Computed values

We ran HSE06 on r2SCAN+rVV10 geometries on a freestanding (010)-oriented ZrO2 thin film 6 cation layers thick, cut from the ferroelectric orthorhombic Pca2_1 phase (polar axis along c, 2 HCl adsorbed on each surface per 27 Å² cell) (remark: not checked against measurements; the bare film is only metastable; sensitive to the arrangement of H) and found that its ionization potential change ΔI compared with the bare slab (bulk valence band top to vacuum level, both faces averaged) is 1.12 eV.